SrBi2TiO6 (P4/mmm, #123)
functional: r²SCAN
volume: 15.8 Å³/atom